DFT results

At the DFT-PBEsol level, BiLiRuZr (F-43m) shows a lowest optical phonon at the zone centre (negative if imaginary) of 152.2 cm⁻¹ and a birefringence (extraordinary less ordinary index) of 0.000.